First-principles data

When a nanosheet of Hf1 S1 Se3 Ti1 (space group #6) (2L) is calculated with HSE06+D3(BJ) (remark: doubtful: this k-mesh is coarse for a metal), the VBM depth below vacuum is 5.87 eV.

We ran HSE12 on the (11-20) surface of InAl2BAs4 (space group R3m) (5.9 Å film) and found that its VBM depth below vacuum is 5.07 eV.

We ran HSE06 on the (100) surface of Ba4BiI5 (space group Immm) (5.2 Å film) and found that its VBM depth below vacuum is 4.02 eV.

We ran PBEsol+D3(BJ) on the (100) surface of CaO2 (space group Pna21) (7.0 Å film) and found that its VBM depth below vacuum is 4.01 eV.

We ran HSE06 on the Ca1 I4 Li2(110) surface (space group #12) (film thickness 8.6 Å) and found that its VBM depth below vacuum is 7.17 eV.

When the Al2 As3 In1(010) surface (space group #31) (film thickness 12.4 Å) is calculated with LDA, the VBM depth below vacuum is 5.28 eV.

When the (010) surface of Pb4SnSe4Te (space group Cm) (4.3 Å film) is calculated with PBEsol, the VBM depth below vacuum is 4.66 eV.

When the (110) surface of Pb2SSe (space group P4/nmm) (12.3 Å film) is calculated with HSE03, the VBM depth below vacuum is 4.70 eV.

When the (001) surface of Al2Ge2O7 (space group C2/c) (9.1 Å film) is calculated with PBEsol, the VBM depth below vacuum is 7.97 eV.

We ran LDA on the As1 I1 Ra2(11-20) surface (space group #166) (film thickness 9.8 Å) and found that its VBM depth below vacuum is 3.27 eV.

We ran HSE06 on the Bi2 Ce1 Li3(10-10) surface (space group #164) (film thickness 12.1 Å) and found that its VBM depth below vacuum is 3.88 eV.

When a (100) slab of Ag1 Br2 Cs1 (approximately 10 Å thick, with Au on the outermost Ag sites) is calculated with vdW-DF3-opt1, the VBM depth below vacuum is 5.74 eV.